DFT results

| Compound | Space group | System | Theory | Calculated E_gap [eV] |
|---|---|---|---|---|
| CoRuMgGe | F-43m | (110) slab, 10.4 Å thick | HSE06 | 0.00 |
| GaInZn₂Zr₄ | Cmmm | - | r2SCAN | 0.00 |
| MgSiPAs | - | (010)-oriented slab, ~8 Å thick ({110} of the parent tetragonal lattice), outermost As replaced by Bi | HSE12 | 1.56 |
| Au3GeSb | P-1 | (010) surface, 6.2 Å film | HSE06 | 0.00 |
| Ir₂S₃ | Pbcn | - | N12-SX | 1.93 |
| Na₂KCsTe₂ | P-3m1 | (10-10) slab, 18.5 Å thick | HSE06 | 2.00 |
| Al₄Co₆Rh₅Ag | Cm | - | HSEsol | 0.00 |
| Ga₂AuMgBa | Imm2 | (010) slab, 11.4 Å thick | PBEsol | 0.00 |
| MgC₂ | P4₂/mnm | (110) slab, 5.5 Å thick | PBEsol | 2.93 |
| Fe₅Mn₂ | P-1 | (001) slab, 12.3 Å thick | HSE12s | 0.00 |
| MgAl2SnAs4 | I-42m | - | HSE06 | 1.97 |
| scheelite-type TcCsO₄ | I4₁/a | (001) slab, 13.9 Å thick | HLE16 | 3.46 |